First-principles data

Ag3PSe4 (space group Pmn2_1, orthorhombic)
functional: PBEsol
calculated lowest direct band-gap energy E_dir: 0.503 eV